First-principles data

| compound | space group | case | functional | remark | result |
|---|---|---|---|---|---|
| Al3 Ru4 Ti1 | I4/mmm, no. 139 | - | HSE06 | without LO-TO splitting | maximum zone-center phonon frequency (no LO-TO splitting) 364 cm-1 |
| As1 Br2 F1 Sr3 | P4/mmm, no. 123 | - | r2SCAN | - | hole effective mass (harmonic mean over directions) 0.440 m0 |
| Cd2 Hg1 S1 Te2 | Imm2, no. 44 | - | PET-MAD-S 1.6 (machine-learned potential) | - | volume per atom 32 Å3/atom |
| S1 Se1 V1 | P3m1, no. 156 | in the unit cell of HfSSe | AM05 | - | net magnetization 0.3 Bohr magnetons per atom |
| Ge1 Hf2 Pt1 S8 | C2/m, no. 12 | - | r2SCAN | - | hole effective mass (harmonic mean over directions) 0.709 m0 |
| ordered Ta0.75Nb0.25NO | P1, no. 1 | - | r2SCAN | - | formation enthalpy -2.2 eV atom⁻¹ |
| Ag1 Cd1 Cu1 S3 Se1 Sn1 | P1, no. 1 | +3% biaxial strain parallel to (010) | r2SCAN | - | volume per atom 24 Å3/atom |
| ordered Mg0.25Zn0.75Se | P-4m2, no. 115 | - | HSE06 | - | calculated band gap 2.7 eV |
| stannous bromide (SnBr2) | C2/m, no. 12 | under uniaxial strain of +0.75% in the [100] direction | rVV10 | - | volume per atom 32 Å3/atom |
| As1 Ga2 In4 P3 Sb2 | P1, no. 1 | - | r2SCAN | doubtful: the gap is so narrow that the bands may be inverted | effective mass of electrons 0.04 m0 |
| Hf1 N2 V1 | P-6, no. 174 | in the unit cell of NbVN2 | vdW-DF2 | - | D(E) averaged from about 0.4 eV below to about 0.4 eV above EF 0.675 states/eV per atom |
| ordered AlAs0.5Sb0.5 | P3m1, no. 156 | under 1.5 GPa | M06-2X | - | calculated band gap 3.1 eV |
| Ca1 Mg5 Se6 | C2/m, no. 12 | -0.5% biaxial strain parallel to (100) | PBE0 | - | calculated lowest direct band-gap energy E_dir 4.076 eV |
| ordered Mg0.2Cd0.8Se | R3m, no. 160 | - | mTASK | - | hole effective mass (harmonic mean over directions) 0.440 m0 |
| Al4 Fe1 Hf3 | P4/mmm, no. 123 | - | r2SCAN | - | calculated band gap 0.0 eV |
| Zr2InN | R-3m | - | r2SCAN | without LO-TO splitting | maximum zone-center phonon frequency (no LO-TO splitting) 505 cm-1 |